{"formula": "Ni/Si-terminated NiSi(111) with one Ni atom 0.3 Å below the surface replaced by As", "case": "cell edges b₀ < a₀ < c₀, As sits off the site in the optimized structure", "xc": "rev-vdW-DF2", "remark": "this method missed its lab check on pure metals; reference state: metastable, as a structure with a displaced host atom lies over 1 eV lower", "energy of the impurity at this site relative to the same kind of site 4.0 Å deep (negative means more stable here) [eV]": -2.84}
{"formula": "the reactant complex of the gas-phase reaction Mo(cyclo[CH2CHCHCHCHCHCH])(CO)2 + SiH3NHSiH3 → MoH(cyclo[CH2CHCHCHCHCHCH])(N(SiH3)2)(CO)2", "case": "singlet; second reactant: a molecular model of an imide bridge; surface modeled: silicon nitride", "xc": "PW6B95-D3(BJ)//ωB97X-D3(BJ)", "remark": "not checked against measurements", "H(298 K) − ΣH(free reactants, 298 K) [kJ/mol]": -109.7}
{"formula": "SiO2 on Si(110)", "case": "Si atom (bonded to 1 O at 1.67 Å and 3 Si at 2.35 to 2.37 Å; 4.4 Å from the defect's centre; 0.6 Å into the Si from the interface) at interstitial H (charge -1; 4.5 Å into the Si from the interface) in a stack", "xc": "HSE06 ΔSCF", "remark": "atoms' shifts narrowly missed their lab check; one small model of the interface; the frozen core made Si's shifts 12% too large in test molecules", "Si 2p BE shift vs. the same atom without the defect [eV]": -0.37}
{"formula": "amorphous Ga₂O₃ (a-Ga₂O₃)", "case": "O atom (bonded to 3 Ga; 2.21 Å from the defect) at an O vacancy (charge 0; the missing O was bonded to 3 Ga; nearest metals Ga at 1.4 Å, Ga at 1.5 Å, Ga at 2.3 Å, Ga at 3.2 Å and Ga at 3.6 Å)", "xc": "LAK on r2SCAN geometries", "remark": "such values missed their lab check; a learned potential made the glass", "C_Q (e²qQ/h) of ¹⁷O [MHz]": 4.28}
{"formula": "reaction Ir(MeCp)* → Ir* + (MeCp)* on Ir(211)", "xc": "optB88-vdW//rev-vdW-DF2", "remark": "this method puts whole depositions too far uphill", "reaction energy at infinite separation of the adsorbed species [eV]": 0.03}
{"formula": "monoclinic ZrO₂ (P21/c) alloyed with Ti at 18.8% of the metal sites", "case": "fully relaxed Zr₂₆Ti₆O₆₄ supercell, one special quasi-random structure", "xc": "HSE06", "⟨ε^S⟩, static relative permittivity": 22.1, "smallest principal value of ε_r^S (static)": 17.4, "intermediate principal static κ at fixed strain": 22.7, "largest principal static ε_r at constant strain": 26.2}
{"formula": "hydroxylated rutile SnO2(110), with 4.7 terminal OH and 4.7 bridging OH per nm²", "case": "(dimethylamino)trimethylsilane adsorbed, 1.29 nm² slab cell, gas phase at 10 Pa", "xc": "transition-state theory on optB88-vdW//r2SCAN+rVV10", "remark": "not checked against measurements; a lower, reacted state exists; sensitive to the slab's thickness", "log10 θ_mol,eq (fractional, non-reactive) at 250 °C": -5.5}
{"formula": "amorphous Si₂₈B₆P₄O₇₅ (BPSG, 3 B : 2 P : 14 Si)", "case": "reaction B-O + H2O → B-OH + H-O of one molecule with one B-O bond, at one 1.36 Å bond selected for low product energy, attacked B coordinated by 3 O, leaving O by 1 B and 1 Si, B–O–Si angle 149°", "xc": "r2SCAN+rVV10", "remark": "the glass is a bond-switching model", "ZPVE contribution to the reactant-complex energy (w.r.t. the infinitely separated molecule and glass) [eV]": 0.09, "zero-point energy correction to the transition-state energy relative to the free gas and the empty glass [eV]": 0.00}